Calculated properties

- MoOCl<sub>3</sub>* dissociation to MoOCl<sub>2</sub>* + Cl* on H/Mo(110) with 10.7 H atoms/nm², in-plane cell area 1.12 nm²: harmonic transition-state theory on optB88-vdW//rev-vdW-DF2 (remark: the same calculation in rev-vdW-DF2 missed its lab check on clean surfaces' barriers; the barrier may be too low, as DFT didn't follow the whole path; may be too fast, as any rise to the separated fragments isn't counted) log10(reaction probability per collision from the gas) at 300 °C, site blocking by the layer ignored 0.0
- gaseous Zn(dmp)2, name: bis(3-dimethylaminopropyl)zinc: binary-encounter-Bethe (BEB) theory on Hartree-Fock orbitals with an ωB97M-V threshold (remark: this method missed its lab check) maximum total electron-impact ionization cross section 33.4 Å²
- β-gallium sesquioxide, Zr on the Ga site next to a H interstitial, ground-state configuration in each charge state: HSE06 (remark: not checked against measurements) P<sub>min</sub> (q = 0), lowest principal value of the elastic dipole tensor P<sub>ij</sub> (P > 0 for expansion) 10.5 eV, middle principal value of the elastic dipole tensor P<sub>ij</sub> at q = 0 (positive = expands the crystal) 14.5 eV, largest principal value of the elastic dipole tensor in charge state 0 (positive for lattice expansion) 15.7 eV
- amorphous-phase TiO<sub>2</sub>, one triplet O2 molecule, bottleneck geometry for a single cell: centre to nearest atom of the empty glass 1.35 Å, shortest guest–glass separation O···Ti 2.16 Å: PBE0-D3(BJ) on r2SCAN+rVV10 geometries (remark: not checked against measurements; a learned potential made the glass; bonds of the glass change; the search can miss sites where the gas takes an electron or reacts; what the saddle joins is unconfirmed; the gas is partly an ion, which semilocal DFT favours; some of the gas's spin passes to the glass; the barrier is only a lower bound for its path; a lower path may be missing; the top is approximate, as no saddle converged) permeation activation energy E<sub>P</sub> (maximum along the most favorable pathway through the glass, measured from the free gas) 3.95 eV, migration barrier from the lowest-energy site to the highest saddle point on the most favorable path through the glass 3.26 eV